Ga₃₆TeSe₃₅ [P3m1] by HSE06+D3 => calculated band gap with spin-orbit coupling 1.69 eV, density 5.23 g/cm³, energy above competing phases 2 meV/atom
matlockite-type SrClF [P4/nmm], fluorine vacancy (VF) by the study of a defect in HSE06 (on r2SCAN+rVV10's structures) => defect's donor level by HSE06, below the conduction-band bottom 1.93 eV, defect's acceptor level by HSE06, above the valence-band top 6.90 eV, distance of the anion vacancy's deepest level from a band edge, by HSE06 1.93 eV
TiTa₂Fe₈Al [R3m] by DFT-r2SCAN => volume 13.1 Å³ per atom
(001)-oriented HfNbNi₆ surface [Pmm2] by DFT-r2SCAN (remark: on the first side of (001), with the saddle 0.16 eV below the gas) => barrier to splitting gaseous H2O in r2SCAN 0.00 eV
YSbO₄ [P2₁/c], nonmagnetic calculation by DFT-r2SCAN => volume 12.5 Å³ per atom
kesterite Cu₂BeSnSe₄, chlorine interstitial (Clᵢ) by the study of a defect (r2SCAN, against HSE06's band edges) => defect's formation energy in mid-gap, under the growth that favours it 3.31 eV, interstitial's formation energy in mid-gap, from its element 1.59 eV
Cu2Au5Al [Pbam], (010) surface by DFT-r2SCAN => work function 4.67 eV
Rh7Zn [Fm-3m] by DFT-r2SCAN => shear modulus 131 GPa, Young's modulus 336 GPa